Calculated properties

At the transition-state theory on rev-vdW-DF2//r2SCAN+rVV10 level, the reaction N-H* + SiHMe3 → N-SiMe3* + H2 (first ligand exchange) on β-Si3N4(0001) with 6.0 NH2 and 6.0 NH per nm² (1.50 nm² cell) (remark: r2SCAN+rVV10 missed its lab check on barriers) shows a log10 of the rate of crossing the barrier in s⁻¹ (from the gas at 1 Torr, per free site, 100 °C) of -18.6, a log10 of the rate of crossing the barrier in s⁻¹ (from the gas at 1 Torr, per free site, 200 °C) of -14.6, a log10 of the rate of crossing the barrier in s⁻¹ (from the gas at 1 Torr, per free site, 300 °C) of -12.0, a log10 of the rate of crossing the barrier in s⁻¹ (from the gas at 1 Torr, per free site, 400 °C) of -10.2, a log10 of the rate constant of crossing the barrier in s⁻¹ (from the adsorbed state, 100 °C) of -10.8 and a log10 of the rate constant of crossing the barrier in s⁻¹ (from the adsorbed state, 200 °C) of -6.1.
According to transition-state theory on HSE06-D3(BJ)//r2SCAN+rVV10 with a CCSD(T) cluster correction, the etch step (*Ge)2(*GeH)Ge• + CH3F(g) → (*Ge)2(*GeH)GeF + CH3(g) (the dangling bond taking F from CH3F) on H-terminated Ge(100)-(2×1) (one H per dimer atom) (1.28 nm² cell) (remark: this method missed its lab check on barriers; semilocal DFT tends to lower or remove radicals' barriers) has a log10 of the rate of crossing the barrier in s⁻¹ (from the gas at 1 Torr, per free site, 25 °C) of -16.9, a log10 of the rate of crossing the barrier in s⁻¹ (from the gas at 1 Torr, per free site, 250 °C) of -7.8, a log10 of the rate of crossing the barrier in s⁻¹ (from the gas at 1 Torr, per free site, 600 °C) of -2.7, a log10 of the rate constant of crossing the barrier in s⁻¹ (from the adsorbed state, 25 °C) of -10.6 and a log10 of the rate constant of crossing the barrier in s⁻¹ (from the adsorbed state, 250 °C) of -0.5.
At the transition-state theory on HSE06-D3(BJ)//r2SCAN+rVV10 level, the reaction Si-H* + WCl5 → Si-WCl4* + HCl (ligand exchange on a hydrogen-ended surface) on H-terminated Si(100)-(2×1) with one H per dimer atom (1.18 nm² cell) (remark: not checked against measurements) shows a log10 of the rate of crossing the barrier in s⁻¹ (from the gas at 1 Torr, per free site, 200 °C) of 0.8, a log10 of the rate of crossing the barrier in s⁻¹ (from the gas at 1 Torr, per free site, 300 °C) of 0.7, a log10 of the rate of crossing the barrier in s⁻¹ (from the gas at 1 Torr, per free site, 400 °C) of 0.6, a log10 of the rate constant of crossing the barrier in s⁻¹ (from the adsorbed state, 100 °C) of 0.4, a log10 of the rate constant of crossing the barrier in s⁻¹ (from the adsorbed state, 200 °C) of 3.0 and a log10 of the rate constant of crossing the barrier in s⁻¹ (from the adsorbed state, 300 °C) of 4.8.
According to transition-state theory on HSE06-D3(BJ)//r2SCAN+rVV10, the etch step (*O)SiF3 + CHF3(g) → *OCHF2 + SiF4(g) (CHF3 breaking the last Si-O back bond; once the site has reacted with 2 HF) on a-SiO2 surface at a coverage of 4.1 F nm⁻² (at the Si that starts bonded to F at 1.56, F at 1.57, F at 1.57 and O at 1.60 Å, whose 1.60 Å bond breaks, 1.45 nm² cell) (remark: r2SCAN+rVV10 missed its lab check on barriers; a lower path may exist; one patch of a glass that a learned potential made; one site of one small amorphous model; the surface is metastable, as it has a lower form) has a log10 of the rate of crossing the barrier in s⁻¹ (from the gas at 1 Torr, per free site, 25 °C) of -51.6, a log10 of the rate of crossing the barrier in s⁻¹ (from the gas at 1 Torr, per free site, 250 °C) of -29.0, a log10 of the rate of crossing the barrier in s⁻¹ (from the gas at 1 Torr, per free site, 600 °C) of -16.8, a log10 of the rate constant of crossing the barrier in s⁻¹ (from the adsorbed state, 25 °C) of -44.8, a log10 of the rate constant of crossing the barrier in s⁻¹ (from the adsorbed state, 250 °C) of -20.9 and a log10 of the rate constant of crossing the barrier in s⁻¹ (from the adsorbed state, 600 °C) of -8.1.